DFT results

1. Br-exchanged Si(111):H (one H per top Si atom) with 0.9 H per nm² converted to Br, reaction H(surface) + HBr(g) → Br(surface) + H2(g), periodic surface cell, 1.15 nm² in area: HSE06//r²SCAN+rVV10 (remark: r2SCAN+rVV10 missed its lab check on metals) mean energy of reaction for building up this coverage from zero -0.73 eV
2. S adsorbed on clean Al(111), coverage 4.8 nm⁻², reaction 1/2 S2(g) → S(surface), periodic surface cell, 0.83 nm² in area: r²SCAN+rVV10 (remark: this method missed its lab check) mean energy of reaction for building up this coverage from zero -2.64 eV, mean reaction energy between 3.6 nm⁻² and this coverage -2.28 eV
3. fluorine-modified α-quartz SiO₂(0001), obtained from the bare siloxane-terminated surface by replacing 7.0 O/nm² with 2 F apiece, reaction O(surface) + F2(g) → 2 F(surface) + 1/2 O2(g), periodic surface cell, 1.44 nm² in area: r²SCAN+rVV10 (remark: not checked against measurements; a rebuilt layer, which a real surface needn't reach) mean energy of reaction for building up this coverage from zero -4.55 eV
4. Br-exchanged hydroxylated wurtzite ZnO(0001) (initially 5.6 bridging OH per nm², 5.5 OH per nm² converted to Br), reaction OH(surface) + HBr(g) → Br(surface) + H2O(g), periodic surface cell, 1.08 nm² in area: rev-vdW-DF2//r²SCAN+rVV10 (remark: not checked against measurements; the polar slab has an unscreened field) mean energy of reaction for building up this coverage from zero -1.09 eV, mean reaction energy between 3.7 nm⁻² and this coverage -0.81 eV
5. rearranged configuration of a-Al₂O₃ with surface OH after HF adsorption at 1.8 molecules/nm², reaction HF(g) → HF(surface, split or whole), periodic surface cell, 1.11 nm² in area: RPBE//r²SCAN+rVV10 (remark: not checked against measurements; a rebuilt layer, which a real surface needn't reach; one patch of a glass that a learned potential made) mean energy of reaction for building up this coverage from zero -1.17 eV, mean reaction energy between 0.9 nm⁻² and this coverage -0.94 eV
6. HCl-covered MgO(100) (8.5 HCl/nm², initially bare), reaction HCl(g) → HCl(surface, split or whole), periodic surface cell, 1.41 nm² in area: RPBE//r²SCAN+rVV10 (remark: not checked against measurements; a rebuilt layer, which a real surface needn't reach) mean energy of reaction for building up this coverage from zero -0.86 eV, mean reaction energy between 5.7 nm⁻² and this coverage -1.09 eV
7. initially clean a-InGaZnO₄ after O → 2 F exchange at 1.7 O sites per nm², reaction O(surface) + F2(g) → 2 F(surface) + 1/2 O2(g), periodic surface cell, 1.16 nm² in area: RPBE//r²SCAN+rVV10 (remark: not checked against measurements; one patch of a glass that a learned potential made) mean energy of reaction for building up this coverage from zero -4.45 eV
8. HCl-adsorbed Ge(100) (θ = 4.7 HCl/nm², clean starting surface: p(2×2), buckled dimers), reaction HCl(g) → HCl(surface, split or whole), periodic surface cell, 1.28 nm² in area: HSE06//r²SCAN+rVV10 (remark: r2SCAN+rVV10 missed its lab check on metals; a rebuilt layer, which a real surface needn't reach) mean energy of reaction for building up this coverage from zero -1.24 eV, mean reaction energy between 3.1 nm⁻² and this coverage -0.13 eV
9. clean rutile TiO₂(110) surface after O → 2 Cl exchange at 5.2 O sites per nm², reaction O(surface) + 2 HCl(g) → 2 Cl(surface) + H2O(g), periodic surface cell, 1.15 nm² in area: r²SCAN+rVV10 (remark: not checked against measurements; a rebuilt layer, which a real surface needn't reach; sensitive to the slab's thickness) mean energy of reaction for building up this coverage from zero -0.64 eV, mean reaction energy between 3.5 nm⁻² and this coverage 0.01 eV
10. initially bare Si0.5Ge0.5(100), with buckled dimers (p(2×2)), after adsorbing 4.9 F per nm², reaction F(g) → F(surface), 1.23 nm² cell: HSE06//r²SCAN+rVV10 (remark: r2SCAN+rVV10 missed its lab check on metals; a rebuilt layer, which a real surface needn't reach; one random arrangement of the alloy) mean energy of reaction for building up this coverage from zero -5.14 eV
11. initially bare TiN(100), after adsorbing 2.8 O per nm², reaction H2O(g) → O(surface) + H2(g), 0.71 nm² cell: rev-vdW-DF2//r²SCAN+rVV10 (remark: not checked against measurements; a rebuilt layer, which a real surface needn't reach) mean energy of reaction for building up this coverage from zero -0.47 eV
12. initially clean InP(110) after adsorption of 1.4 Cl atoms per nm², reaction 1/2 Cl2(g) → Cl(surface), periodic surface cell, 1.47 nm² in area: rev-vdW-DF2//r²SCAN+rVV10 (remark: r2SCAN+rVV10 missed its lab check on metals) mean energy of reaction for building up this coverage from zero -1.56 eV
13. 4H-SiC(0001), with one H on each top Si atom, after adsorbing 6.1 HF per nm², reaction HF(g) → HF(surface, split or whole), periodic surface cell, 0.98 nm² in area: rev-vdW-DF2//r²SCAN+rVV10 (remark: r2SCAN+rVV10 missed its lab check on metals; a rebuilt layer, which a real surface needn't reach; on the hexagonally stacked one of this polytype's two terraces) mean energy of reaction for building up this coverage from zero -0.84 eV, mean reaction energy between 4.1 nm⁻² and this coverage -0.69 eV
14. GaN(0001) with every outermost Ga singly capped (OH:H₂O = 3:1), following OH → Br ligand exchange at 1.0 nm⁻², reaction OH(surface) + 1/2 Br2(g) → Br(surface) + 1/2 O2(g) + 1/2 H2(g), periodic surface cell, 1.05 nm² in area: r²SCAN+rVV10 (remark: not checked against measurements; the polar slab has an unscreened field; the starting surface has a lower form) mean energy of reaction for building up this coverage from zero 1.20 eV
15. initially bare bixbyite In2O3(111), after replacing 5.1 O per nm² by 2 Cl each, reaction O(surface) + 2 HCl(g) → 2 Cl(surface) + H2O(g), 1.78 nm² cell: HSE06//r²SCAN+rVV10 (remark: not checked against measurements; a rebuilt layer, which a real surface needn't reach) mean energy of reaction for building up this coverage from zero -1.65 eV, mean reaction energy between 3.4 nm⁻² and this coverage -0.94 eV
16. amorphous HfO2 with 6.7 OH per nm², after adsorbing 6.7 HCl per nm², reaction HCl(g) → HCl(surface, split or whole), 1.20 nm² cell: RPA@PBEsol//r²SCAN+rVV10 (remark: not checked against measurements; a rebuilt layer, which a real surface needn't reach; one patch of a glass that a learned potential made) mean energy of reaction for building up this coverage from zero -0.90 eV
17. Br adsorbed on clean Cu(110), coverage 16.7 nm⁻², reaction 1/2 Br2(g) → Br(surface), periodic surface cell, 0.72 nm² in area: RPBE//r²SCAN+rVV10 (remark: r2SCAN+rVV10 missed its lab check; a rebuilt layer, which a real surface needn't reach) mean energy of reaction for building up this coverage from zero -0.86 eV, mean reaction energy between 11.2 nm⁻² and this coverage -0.52 eV
18. initially bare NiSi(010) surface (Pnma, shortest axis b) at an adsorbed I coverage of 7.1 nm⁻², reaction 1/2 I2(g) → I(surface), periodic surface cell, 1.13 nm² in area: RPBE//r²SCAN+rVV10 (remark: not checked against measurements; a rebuilt layer, which a real surface needn't reach; the starting surface has a lower form) mean energy of reaction for building up this coverage from zero -0.88 eV, mean reaction energy between 3.5 nm⁻² and this coverage -0.77 eV
19. rearranged bare (010)-oriented beta-Ga₂O₃ surface after adsorbing 7.3 × 10¹⁴ H atoms/cm², reaction 1/2 H2(g) → H(surface), periodic surface cell, 1.37 nm² in area: HSE06//r²SCAN+rVV10 (remark: not checked against measurements; a rebuilt layer, which a real surface needn't reach) mean energy of reaction for building up this coverage from zero -0.58 eV, mean reaction energy between 2.9 nm⁻² and this coverage -0.54 eV
20. monolayer MoS₂ with 11.5 S per nm² replaced by O, reaction S(surface) + 1/2 O2(g) → O(surface) + 1/2 S2(g), periodic surface cell, 1.40 nm² in area: RPBE//r²SCAN+rVV10 (remark: not checked against measurements) mean energy of reaction for building up this coverage from zero -0.42 eV
21. N adsorbed on clean Ru(0001), coverage 15.9 nm⁻², reaction NH3(g) → N(surface) + 3/2 H2(g), periodic surface cell, 0.76 nm² in area: RPBE//r²SCAN+rVV10 (remark: r2SCAN+rVV10 missed its lab check; a rebuilt layer, which a real surface needn't reach) mean energy of reaction for building up this coverage from zero 1.20 eV
22. initially bare Ni(110), after adsorbing 11.8 H per nm², reaction 1/2 H2(g) → H(surface), 0.68 nm² cell: rev-vdW-DF2//r²SCAN+rVV10 (remark: r2SCAN+rVV10 missed its lab check; its electronic state is in doubt) mean energy of reaction for building up this coverage from zero -0.43 eV, mean reaction energy between 8.8 nm⁻² and this coverage -0.48 eV
23. initially clean RuAl(110) after adsorption of 12.0 O atoms per nm², reaction O(g) → O(surface), periodic surface cell, 1.00 nm² in area: rev-vdW-DF2//r²SCAN+rVV10 (remark: r2SCAN+rVV10 missed its lab check; a rebuilt layer, which a real surface needn't reach; r2SCAN+rVV10's magnetism here may be an artefact; this coverage is unstable against its neighbours, or a lower structure was missed) mean energy of reaction for building up this coverage from zero -6.65 eV
24. initially bare W(110), after adsorbing 1.2 F per nm², reaction 1/2 F2(g) → F(surface), 0.85 nm² cell: rev-vdW-DF2//r²SCAN+rVV10 (remark: r2SCAN+rVV10 missed its lab check) mean energy of reaction for building up this coverage from zero -3.88 eV